LiF (space group Fm-3m), mode I cleavage on (111), cut with steps, periodic cell with sides 5.64 and 5.64 Å and included angle 60° by r²SCAN (remark: not checked against measurements; a lower structure may be missing; may depend on the slab's thickness) → ideal work of separation to form two relaxed surfaces in the most favorable configuration found with r2SCAN 1.954 J/m²
InP (space group F-43m), mode I cleavage on (111), cut with steps, periodic cell with sides 8.35 and 8.35 Å and included angle 60° by r2SCAN+rVV10 on r2SCAN geometries (remark: not checked against measurements; may depend on the slab's thickness) → ideal work of separation to form two relaxed surfaces in the most favorable configuration found with r2SCAN 2.02 J/m²
BeSe (space group F-43m), mode I cleavage on (111), cleavage between adjacent Be and Se planes spaced 2.24 Å apart by r²SCAN (remark: not checked against measurements; may depend on the slab's thickness) → ideal work of separation to form two surfaces relaxed with (1×1) periodicity 3.49 J/m², ideal work of separation W_sep to create two unrelaxed surfaces 3.75 J/m², unrelaxed work of separation per bond broken 2.71 eV
MgO (space group Fm-3m), mode I cleavage on (211), cleaved between atomic layers 0.86 Å apart, each surface terminated by both Mg and O by PBEsol on rescaled r2SCAN geometries (remark: not checked against measurements; the clean faces are a reconstruction, which may need heat to form) → ideal work of separation to form two surfaces relaxed with (1×1) periodicity 5.89 J/m²
Cu (space group Fm-3m), cleavage through a sheet of Mg on Cu sites in the (100) plane, 3.92 Mg per nm² or 1 per 4 primitive cells of the plane, neutral cell, cut between atomic planes 1.79 Å apart by RPBE on rescaled r2SCAN geometries (remark: not checked against measurements) → relaxed cleavage energy (sum over both faces) 2.23 J/m²
BeTe (space group F-43m), cleavage on the (111) plane, cut between atomic planes 2.45 Å apart, with Be outermost on one side and Te on the other by r²SCAN (remark: not checked against measurements; may depend on the slab's thickness) → ideal work of separation to form two surfaces relaxed with (1×1) periodicity 2.38 J/m², ideal work of separation W_sep to create two unrelaxed surfaces 2.58 J/m², unrelaxed work of separation per bond broken 2.24 eV
AlSb (space group F-43m), mode I cleavage on (110), cleaved between atomic layers 2.18 Å apart, each surface terminated by both Al and Sb by PBEsol on rescaled r2SCAN geometries (remark: not checked against measurements) → ideal work of separation to form two surfaces relaxed with (1×1) periodicity 1.267 J/m², ideal work of separation W_sep to create two unrelaxed surfaces 2.09 J/m², σ_max of the rigid traction–separation curve (estimated at the r²SCAN peak position) 12.6 GPa
AlP (space group F-43m), cleavage on the (110) plane, cut between atomic planes 1.94 Å apart, with Al and P outermost on both sides by HSE06 on r2SCAN geometries (remark: not checked against measurements) → ideal work of separation to form two surfaces relaxed with (1×1) periodicity 1.991 J/m²
TiSi (space group Pnma), mode I cleavage on (010), FeB-type, b < c < a, cut at an interlayer spacing of 1.82 Å, Ti+Si termination on each side by RPBE on rescaled r2SCAN geometries (remark: not checked against measurements) → ideal work of separation to form two surfaces relaxed with (1×1) periodicity 3.47 J/m², ideal work of separation W_sep to create two unrelaxed surfaces 3.85 J/m², σ_max of the rigid traction–separation curve (estimated at the r²SCAN peak position) 29.8 GPa
ZrSi2 (space group Cmcm), mode I cleavage on (010), C49 structure, axes c < a < b, a cut that shares one atomic plane's atoms between the two sides, with Si outermost on both sides by RPBE on rescaled r2SCAN geometries (remark: not checked against measurements) → ideal work of separation to form two surfaces relaxed with (1×1) periodicity 3.15 J/m²
Ru (space group P63/mmc), cleavage along a (0001) plane doped with Cu at Ru sites, 1 Cu per primitive in-plane unit cell (planar density 15.79 × 10¹⁴ cm⁻²), electrically neutral cell, fracture plane between layers originally 2.13 Å apart by RPBE on rescaled r2SCAN geometries (remark: not checked against measurements) → relaxed cleavage energy (sum over both faces) 2.99 J/m²
Mo (space group Im-3m), cleavage through a sheet of Sc on Mo sites in the (100) plane, 2.52 Sc per nm² or 1 per 4 primitive cells of the plane, neutral cell, cut between atomic planes 1.58 Å apart by r²SCAN (remark: not checked against measurements; r2SCAN probably overstates the clean faces' magnetism) → relaxed cleavage energy (sum over both faces) 6.17 J/m²